Within HSE, interstitial H in amorphous In-Zn oxide (In:Zn = 2:1) (mean over samples, Fermi level at the conduction band minimum, against ½H2) (remark: a learned potential made the glass; the activation energy is too high, to judge by measurements) is found to have a lowest formation energy plus long-range migration barrier (charge +1) of -0.26 eV. interstitial H in amorphous In-Hf oxide (In:Hf = 5:1) (155-atom sample no. 2, Fermi level at the conduction band minimum, against ½H2) was studied in HSE06 (relaxed in HSE06) (remark: a learned potential made the glass; the activation energy is too high, to judge by measurements on In-Ga-Zn oxides), where its lowest formation energy plus long-range migration barrier (charge +1) equals 0.37 eV. Within r²SCAN, hydrogen interstitial defect in a-Sn-Zn-O, Sn/Zn = 1/1 (model 3 (155 atoms/cell), Fermi level at E_C, reservoir ½H2) (remark: a learned potential made the glass; the activation energy is too high, to judge by measurements on In-Ga-Zn oxides) is found to have a lowest formation energy plus long-range migration barrier (charge +1) of -0.19 eV. Within HSE, hydrogen interstitial defect in a-In-Ga-O, In/Ga = 1/1 (model 4 (180 atoms/cell), Fermi level at E_C, reservoir ½H2) (remark: a learned potential made the glass; the activation energy is too high, to judge by measurements) is found to have a lowest formation energy plus long-range migration barrier (charge +1) of 0.23 eV. hydrogen interstitial defect in a-In-Si-O, In/Si = 14/1 (model 3 (152 atoms/cell), Fermi level at E_C, reservoir ½H2) was studied in HSE (remark: a learned potential made the glass; the activation energy is too high, to judge by measurements on In-Ga-Zn oxides), where its lowest formation energy plus long-range migration barrier (charge +1) equals -0.33 eV. interstitial H in amorphous In-Ga-Sn oxide (In:Ga:Sn = 4:1:1) (155-atom sample no. 1, Fermi level at the conduction band minimum, against ½H2) was studied in DD-PBE0 (remark: a learned potential made the glass; the activation energy is too high, to judge by measurements on In-Ga-Zn oxides), where its lowest formation energy plus long-range migration barrier (charge +1) equals 0.21 eV.